Calculated properties

V3Cr5Ag2 (P4/mmm) / r2SCAN / computed band gap 0.00 eV